DFT results

Ru(0001) with one O per four surface atoms in hcp hollows (2×2) versus amorphous SiO₂ carrying 4.1 OH per square nanometre, initial uptake of (cyclopentadienyl)tris(dimethylamido)hafnium with no inhibitor, at 10 Pa precursor by transition-state theory on r2SCAN+rVV10 (no better than guessing on published processes) (remark: this method missed its lab check on sticking probabilities; first steps on ideal surfaces, not a film's selectivity; one patch of a glass that a learned potential made; the slab has a lower form; this approach missed its lab check on selectivity; uptake on O-covered Ru may be too high) -> log10(rate on O-covered Ru / rate on SiO₂) at 150 °C 0.0, log10(rate on O-covered Ru / rate on SiO₂) at 250 °C 0.0, log10(rate on O-covered Ru / rate on SiO₂) at 350 °C 0.0